Task: estimate the MACE-MPA-0 (machine-learned potential) result for NbYO<sub>4</sub> (I4<sub>1</sub>/amd).
Answer: Hill-averaged shear modulus G<sub>H</sub> 27.54 GPa, VRH-averaged elastic modulus E 76.87 GPa, single-crystal elastic constant C11 215.0 GPa, single-crystal elastic constant C12 74.15 GPa, single-crystal elastic constant C13 76.35 GPa and single-crystal elastic constant C33 224.1 GPa